Computed values

Within B3PW91, Cs2U2O7 [C2/m] (biaxial ε∥ = +0.75%, (001) plane) is found to have a calculated bandgap of 3.75 eV.